Calculated properties

1. Al5Co4Ru (Cmmm, no. 65), -1.6% biaxial strain in the (001) plane: r2SCAN distance from ruthenium to the furthest atom in its first coordination sphere 2.502 Å, strain perpendicular to the (001) plane 1.153 %
2. WMoRu5Ag (Amm2), +2.4% biaxial strain in the (001) plane: r2SCAN distance from ruthenium to the furthest atom in its first coordination sphere 2.874 Å, strain perpendicular to the (001) plane -1.856 %
3. RuTiSi (Pnma, no. 62), +2% uniaxial strain along [010]: r2SCAN distance from ruthenium to the furthest atom in its first coordination sphere 2.409 Å, average transverse strain -0.654 %
4. NiCoRu6Mo4 (Cm, no. 8), +0.75% uniaxial strain along [001]: r2SCAN distance from ruthenium to the furthest atom in its first coordination sphere 2.744 Å, average transverse strain -0.237 %
5. RuZrSi (Pnma, no. 62), +1.2% uniaxial strain along [001]: r2SCAN distance from ruthenium to the furthest atom in its first coordination sphere 2.526 Å, average transverse strain -0.492 %
6. Ru5Ir (Cmmm, no. 65): r2SCAN distance from ruthenium to the furthest atom in its first coordination sphere 2.694 Å
7. Ru6TiSi5 (Cmmm, no. 65), +1% uniaxial strain along [010]: r2SCAN distance from ruthenium to the furthest atom in its first coordination sphere 3.029 Å, average transverse strain -0.303 %
8. Co2Ru3Ni (Amm2, no. 38), +4.5% biaxial strain in the (100) plane: r2SCAN distance from ruthenium to the furthest atom in its first coordination sphere 2.836 Å, strain perpendicular to the (100) plane -3.245 %
9. PtRu7 (Fmm2, no. 42), -2% uniaxial strain along [010]: r2SCAN distance from ruthenium to the furthest atom in its first coordination sphere 2.751 Å, average transverse strain 0.510 %
10. C10H10Ru (Pnma): HSE06+D3 distance from ruthenium to the furthest atom in its first coordination sphere 2.179 Å
11. Sn4CoRuCa2 (Amm2, no. 38): r2SCAN distance from ruthenium to the furthest atom in its first coordination sphere 3.252 Å
12. SrRuO3 (Pnma): PBEsol distance from ruthenium to the furthest atom in its first coordination sphere 1.982 Å